Formula, Symmetry, System, Method, Remark, Result, expt.
InSe, -, sheet, DFT-LDA, -, average in-plane Young's modulus of the sheet 54.03 N/m, -
MgCdSe2, R3m, +0.5% biaxial strain in the (10-10) plane, r²SCAN, -, min. optical phonon freq. at Γ (imag. as negative) 45.36 cm⁻¹; average electronic part of the relative permittivity 5.213; static refractive index n(0) averaged over directions 2.283, -
RbInTe2, "I4/mcm, tetragonal", -, GGA-PBEsol, -, hole effective mass (harmonic mean over directions) 0.677 mₑ, -
K4ZnP2, "R-3m, rhombohedral", applied [0001]–[1-100] shear of +4.5%, SCAN, -, E_strained − E_unstrained 0.974 meV per atom; τ 0.237 GPa, -
Ti5V2C2N5, "R3m, rhombohedral", "(0001) biaxial strain, ε = +3%", GGA-PBE, -, length of lattice vector a 3.086 angstrom; c-axis length 50.23 angstrom; crystal density 5.232 g/cm3; average nearest-neighbor distance 2.132 angstrom; minimum distance from N to its nearest neighbors 2.111 angstrom; maximum first-shell N–neighbour separation r_max 2.190 angstrom, -
LaLuAl2O6, "P-3m1, trigonal", "(11-20) biaxial strain, ε = +2.25%", GGA-PBE, -, conduction-band effective mass 0.38 mₑ, -
ZrTaSi2, "Immm, orthorhombic", -, GGA-PBE, without LO-TO splitting, highest Γ-point phonon frequency 357 cm⁻¹, -
strontium zirconate (SrZrO3), "Pm-3m, cubic", fixed SrRuO3 cell, CHGNet 0.3.0 (machine-learned potential), -, Hill-averaged shear modulus G_H 82.23 GPa; E_Hill 226.3 GPa; elastic stiffness c11 583.0 GPa; elastic stiffness c12 164.1 GPa; elastic stiffness c44 38.72 GPa; ν_H 0.376, "unstrained SrZrO3 (Pnma): Poisson's ratio 0.25; unstrained SrZrO3 (perovskite, Pnma): Young's modulus 170 GPa"
ZrBeSi, "P63/mmc, hexagonal", "(11-20) biaxial strain, ε = -1%", DFT-LDA, -, cell volume per atom 13.8 Å^3/atom, -
YFe4Al8, "I4/mmm, tetragonal", "(001) in-plane biaxial strain of +1.6%, no out-of-plane cell relaxation", PET-OMat-S (machine-learned potential), -, E_strained − E_unstrained 7.173 meV per atom; mean in-plane normal stress in the tension-positive convention 4.717 GPa, -
In2GaSb3, "P3m1, trigonal", -, PET-OMAD-S (machine-learned potential), -, Hill-averaged shear modulus G_H 21.73 GPa; E_Hill 55.87 GPa; elastic stiffness c11 75.73 GPa; elastic stiffness c12 28.42 GPa; elastic stiffness c13 24.74 GPa; elastic stiffness c33 83.04 GPa, -
CdZn3O4, "R3m, rhombohedral", "(0001) biaxial strain, ε = -0.75%", GGA-PBEsol, -, E_strained − E_unstrained 0.994 meV per atom; mean in-plane normal stress in the tension-positive convention -1.483 GPa, -
VMoCo2Si2, "Pmn21, orthorhombic", "(001) biaxial strain, ε = -0.75%", GGA-PBEsol, -, maximum first-shell V–neighbour separation r_max 3.174 angstrom; out-of-plane strain normal to (001) 0.603 %, -
nickel monosilicide (NiSi), "Pnma, orthorhombic", fixed NiGe cell, GGA-PBEsol, -, average nearest-neighbor distance 2.322 angstrom; avg. NN distance at the Si site (6 neighbors) 2.407 angstrom, -
In2GaAlN4, "P3m1, trigonal", P3m1 atomic arrangement with 30% mixed pairs, PET-OMat-S (machine-learned potential), -, formation enthalpy -0.38 eV atom⁻¹, -
PbSn, "R-3m, rhombohedral", "(10-10) biaxial strain, ε = -1.5%", GGA-PBEsol, -, cell volume per atom 28.4 Å^3/atom, -
ScTaO4, P21, "+4.5% biaxial strain in the (100) plane, other dimensions held", HSE, -, calculated electronic band gap 4.66 eV, -
zinc-blende SiGe, "F-43m, cubic", "(001) in-plane biaxial strain of +1.5%, no out-of-plane cell relaxation", GFN1-xTB (tight binding), -, calculated minimum direct band gap 1.809 eV, -
ZnO, F-43m, +2% biaxial strain in the (111) plane, GGA-PBE, -, length of lattice vector a 4.656 angstrom; crystal density 5.358 g/cm3; average nearest-neighbor distance 2.008 angstrom; minimum distance from O to its nearest neighbors 2.008 angstrom; maximum first-shell O–neighbour separation r_max 2.019 angstrom; out-of-plane strain normal to (111) -1.596 %, "unstrained ZnO (P63mc): density 5.67 g/cm³ (298 K); unstrained ZnO (zinc-blende, F-43m): a = 4.47 Å"
Ga3AlP4, Cm, -, SevenNet-0 (machine-learned potential), -, formation enthalpy -0.48 eV atom⁻¹, -
rhombohedral barium titanate, "R3m, rhombohedral", "(0001) biaxial strain, ε = +1.6%", rigid-ion Morse (force field), doubtful, E_strained − E_unstrained 7.401 meV per atom; mean in-plane normal stress in the tension-positive convention 5.623 GPa, -
W2MoO9, Cmmm, -, MACE-MPA-0 (machine-learned potential), without LO-TO splitting, highest Γ-point phonon frequency 926 cm⁻¹, -
ZrNi4Zn, "F-43m, cubic", "(110) biaxial strain, ε = +0.8%", GGA-PBEsol, -, crystal density 8.629 g/cm3; average nearest-neighbor distance 2.483 angstrom; minimum distance from Ni to its nearest neighbors 2.331 angstrom; maximum first-shell Ni–neighbour separation r_max 2.401 angstrom; out-of-plane strain normal to (110) -0.679 %, -
AgAlW2O8, "P2/c, monoclinic", -, r²SCAN+rVV10, -, calculated minimum direct band gap 2.419 eV, -